First-principles data

(001) MgPdIn3 surface (space group No. 12) by RPBE (remark: on (001), next to In and Mg) => energy of N2's fragments side by side in RPBE 1.75 eV
(101) HoRhSb surface (space group No. 62) by RPBE (remark: on (101), next to Ho, Rh and Sb) => energy of N2's fragments side by side in RPBE 1.45 eV
Mn4FeAl5 (space group P4/mmm), (103) surface by RPBE (remark: on (103), next to Al and Mn) => energy of N2's fragments side by side in RPBE -1.09 eV
(001) VW2MnB4 surface (space group No. 25) by RPBE (remark: on the second side of (001), next to B and W) => energy of N2's fragments side by side in RPBE -0.32 eV
(110) TcMn2C surface (space group No. 62) by RPBE (remark: on (110), next to Mn and Tc) => energy of N2's fragments side by side in RPBE -1.59 eV
(01-18) YZr3N4 surface (space group No. 166) by RPBE (remark: on (01−18), next to N, Y and Zr) => energy of N2's fragments side by side in RPBE 2.05 eV